First-principles data

At the PBE level, GaAl$_{3}$N$_{4}$ (Pm) (38% unlike-species pairs, Pm ordering) (remark: doubtful: it includes the strain energy of another functional's geometry) shows a configurational energy relative to the ordered Pm structure containing 33% unlike pairs of -0.675 meV/atom.
According to Stillinger-Weber (force field), Cd$_{5}$Hg$_{3}$Te$_{8}$ (Pm) (46% unlike-species pairs, Pm ordering) has a configurational energy relative to the ordered Pm structure containing 33% unlike pairs of -0.002 meV/atom.
At the MACE-MPA-0 (machine-learned potential) level, Ge4SSeTe2 (#1) (remark: doubtful: it includes the strain energy of another functional's geometry) shows a configurational energy relative to the ordered Pm structure containing 33% unlike pairs of 0.702 meV/atom.